| Compound | Symmetry | Functional | Intrinsic resistivity at 300 K [micro-ohm cm] |
|---|---|---|---|
| epsilon-NiIn | #191 | GGA-PBEsol | 8 |
| Hf₃CdC | #221 | GGA-PBEsol | 27 |
| CaLa3Si4 | Amm2 | GGA-PBEsol | 78 |
| Au₃Cd | #221 | r2SCAN meta-GGA | 6 |
| Re3N | P-6m2 | r2SCAN meta-GGA | 14 |
| BaPd₂Al₂ | #139 | GGA-PBEsol | 15 |
| LaRuBH | #129 | GGA-PBEsol | 144 |
| CaZnSn | P63mc | GGA-PBEsol | 27 |
| TiRe2 | I4/mmm | r2SCAN meta-GGA | 11 |
| CaPt₂B | #180 | r2SCAN meta-GGA | 56 |
| YCu₃Ga₂ | #65 | r2SCAN meta-GGA | 12 |
| ZrTa₂Tc₂Os | #164 | r2SCAN meta-GGA | 5 |
| LaCoSiH | #129 | r2SCAN meta-GGA | 38 |
| PtThTe | P4/nmm | GGA-PBEsol | 27 |
| NaSrCu₂P₂ | #187 | r2SCAN meta-GGA | 15 |
| NaBa₂Pt | #166 | GGA-PBEsol | 40 |